Crystal & Symmetry & System & Method & Remark & Solution energy at the highest saddle (against bulk Re) [eV] \\
\hline
hafnium diboride & P6/mmm & Re hopping between interstitial positions & optB86b-vdW on r2SCAN geometries & not checked against measurements; may not be converged with the cell's size & 14.70 \\